compound, symmetry, case, theory, result
Ga4V2Sc(101) slab, I4/mmm, slab thickness = 4.0 Å, r2SCAN, nearest-neighbor distance averaged over all atoms 2.459 Å; distance between the top and bottom atomic planes of the slab 2.541 Å; shortest nearest-neighbor distance 1.883 Å
zirconium oxide (ZrO2), -, "thin (110)-oriented layer, thickness ≈ 7 Å, W substituted for the outermost Zr", PBEsol, nearest-neighbor distance averaged over all atoms 1.943 Å; thickness d from the bottommost to the topmost atom 4.995 Å; first-neighbor distance from a substitutional site to the film's host atoms 1.863 Å
AcCsTe2(11-20) slab, R-3m, slab thickness = 9.7 Å, HSE06, nearest-neighbor distance averaged over all atoms 3.370 Å; distance between the top and bottom atomic planes of the slab 7.630 Å; shortest nearest-neighbor distance 3.169 Å
Au4ZrSc5(110) slab, P4/mmm, slab thickness = 4.7 Å, r2SCAN, nearest-neighbor distance averaged over all atoms 2.774 Å; distance between the top and bottom atomic planes of the slab 2.377 Å; shortest nearest-neighbor distance 2.736 Å
SnGa2Au2Sr, -, "thin (11-20)-oriented layer, thickness ≈ 9 Å, Ag substituted for the outermost Au", PBEsol, nearest-neighbor distance averaged over all atoms 2.767 Å; thickness d from the bottommost to the topmost atom 6.908 Å; first-neighbor distance from a substitutional site to the film's host atoms 2.602 Å
InCsBr3(110) slab, P-1, slab thickness = 8.4 Å, r2SCAN, nearest-neighbor distance averaged over all atoms 2.822 Å; distance between the top and bottom atomic planes of the slab 6.639 Å; shortest nearest-neighbor distance 2.577 Å
K2Pb2Ge2O7, P-3, "(10-10) surface, 15.0 Å film", HSE06, nearest-neighbor distance averaged over all atoms 1.963 Å; distance between the top and bottom atomic planes of the slab 13.21 Å; shortest nearest-neighbor distance 1.685 Å
ordered Mg0.5Cd0.25Zn0.25S(010) slab, Cm, slab thickness = 6.0 Å, r2SCAN, nearest-neighbor distance averaged over all atoms 2.358 Å; distance between the top and bottom atomic planes of the slab 4.338 Å; shortest nearest-neighbor distance 2.245 Å
BiRhBr6, C2, "sheet, 3 layers", HSE06+D3, nearest-neighbor distance averaged over all atoms 2.536 Å; thickness d from the bottommost to the topmost atom 15.81 Å; mean interlayer spacing ⟨d⟩ 6.396 Å
Nb2HfSe6, C2/m, "atomically thin sheet, 1L", r2SCAN+D3(BJ), nearest-neighbor distance averaged over all atoms 2.607 Å; thickness d from the bottommost to the topmost atom 3.350 Å; a-axis lattice constant 3.579 Å; unit-cell edge length b 18.65 Å
ZnIr2Hf(110) slab, Fm-3m, slab thickness = 11.0 Å, r2SCAN, nearest-neighbor distance averaged over all atoms 2.657 Å; distance between the top and bottom atomic planes of the slab 9.450 Å; shortest nearest-neighbor distance 2.586 Å
orthorhombic germanium(II) sulfide, -, "atomically thin sheet, 1L", r2SCAN+rVV10, nearest-neighbor distance averaged over all atoms 2.405 Å; thickness d from the bottommost to the topmost atom 2.608 Å; a-axis lattice constant 3.538 Å; unit-cell edge length b 4.581 Å
Tm, -, "(001) film, about 8 Å thick, with Y for the outermost Tm", PBEsol, nearest-neighbor distance averaged over all atoms 3.395 Å; thickness d from the bottommost to the topmost atom 4.579 Å; first-neighbor distance from a substitutional site to the film's host atoms 3.395 Å
PbPdLa(10-10) slab, P-62m, slab thickness = 6.7 Å, r2SCAN, nearest-neighbor distance averaged over all atoms 2.947 Å; distance between the top and bottom atomic planes of the slab 5.196 Å; shortest nearest-neighbor distance 2.851 Å
PtNi, -, "thin (001)-oriented layer, thickness ≈ 8 Å, Ru substituted for the outermost Ni", PBEsol, nearest-neighbor distance averaged over all atoms 2.608 Å; thickness d from the bottommost to the topmost atom 5.813 Å; first-neighbor distance from a substitutional site to the film's host atoms 2.608 Å
AgPdZr(110) slab, I4mm, slab thickness = 4.9 Å, r2SCAN, nearest-neighbor distance averaged over all atoms 2.673 Å; distance between the top and bottom atomic planes of the slab 2.604 Å; shortest nearest-neighbor distance 2.601 Å
Cr4Fe5, I4/mmm, "(110) surface, 11.8 Å film", r2SCAN, nearest-neighbor distance averaged over all atoms 2.381 Å; distance between the top and bottom atomic planes of the slab 10.05 Å; shortest nearest-neighbor distance 2.182 Å
AlTa4Ge(100) slab, I422, slab thickness = 9.4 Å, r2SCAN, nearest-neighbor distance averaged over all atoms 2.609 Å; distance between the top and bottom atomic planes of the slab 7.373 Å; shortest nearest-neighbor distance 2.556 Å
ordered Ta0.5Nb0.5C(100) slab, P4/nmm, slab thickness = 9.4 Å, r2SCAN, nearest-neighbor distance averaged over all atoms 2.155 Å; distance between the top and bottom atomic planes of the slab 7.923 Å; shortest nearest-neighbor distance 2.087 Å
CsRbPdSe2, Imm2, "(010) surface, 15.2 Å film", HSE06, nearest-neighbor distance averaged over all atoms 2.862 Å; distance between the top and bottom atomic planes of the slab 14.43 Å; shortest nearest-neighbor distance 2.502 Å
AgRbC2(110) slab, P4/mmm, slab thickness = 9.5 Å, HSE06, nearest-neighbor distance averaged over all atoms 1.935 Å; distance between the top and bottom atomic planes of the slab 6.432 Å; shortest nearest-neighbor distance 1.237 Å
HfZrN2, C2/m, "(010) surface, 4.7 Å film", r2SCAN, nearest-neighbor distance averaged over all atoms 2.102 Å; distance between the top and bottom atomic planes of the slab 3.019 Å; shortest nearest-neighbor distance 2.033 Å
RuHf2(110) slab, P4/mmm, slab thickness = 9.1 Å, r2SCAN, nearest-neighbor distance averaged over all atoms 2.738 Å; distance between the top and bottom atomic planes of the slab 6.861 Å; shortest nearest-neighbor distance 2.634 Å
NaBeP, P-6m2, "(11-20) surface, 3.7 Å film", HSE06, nearest-neighbor distance averaged over all atoms 2.237 Å; distance between the top and bottom atomic planes of the slab 3.083 Å; shortest nearest-neighbor distance 1.975 Å
AuCsSe2S(001) slab, C2/c, slab thickness = 3.5 Å, HSE06, nearest-neighbor distance averaged over all atoms 2.565 Å; distance between the top and bottom atomic planes of the slab 2.609 Å; shortest nearest-neighbor distance 2.222 Å
ordered Hf0.2Ti0.8C(110) slab, I4/m, slab thickness = 9.8 Å, r2SCAN, nearest-neighbor distance averaged over all atoms 2.057 Å; distance between the top and bottom atomic planes of the slab 8.830 Å; shortest nearest-neighbor distance 1.926 Å
SnCu2Pd2(001) slab, C2/m, slab thickness = 13.6 Å, r2SCAN, nearest-neighbor distance averaged over all atoms 2.591 Å; distance between the top and bottom atomic planes of the slab 12.12 Å; shortest nearest-neighbor distance 2.539 Å
SrLi2Na2P2(11-20) slab, R-3m, slab thickness = 11.1 Å, HSE06, nearest-neighbor distance averaged over all atoms 2.685 Å; distance between the top and bottom atomic planes of the slab 9.453 Å; shortest nearest-neighbor distance 2.393 Å
Bi2Sb3GaTe9, Cm, "atomically thin sheet, 1L", r2SCAN+D3(BJ), nearest-neighbor distance averaged over all atoms 2.939 Å; thickness d from the bottommost to the topmost atom 7.533 Å; a-axis lattice constant 4.229 Å; unit-cell edge length b 22.36 Å
Co2RhNb2(100) slab, P4/mbm, slab thickness = 6.7 Å, r2SCAN, nearest-neighbor distance averaged over all atoms 2.457 Å; distance between the top and bottom atomic planes of the slab 5.273 Å; shortest nearest-neighbor distance 2.379 Å
GaNi2Y(11-20) slab, R-3m, slab thickness = 12.3 Å, r2SCAN, nearest-neighbor distance averaged over all atoms 2.471 Å; distance between the top and bottom atomic planes of the slab 10.27 Å; shortest nearest-neighbor distance 2.361 Å
cobalt phosphosulphide (CoPS), P2_1/c, "(010) surface plane, slab thickness = 8.0 Å", r2SCAN, nearest-neighbor distance averaged over all atoms 2.139 Å; distance between the top and bottom atomic planes of the slab 6.839 Å; shortest nearest-neighbor distance 2.117 Å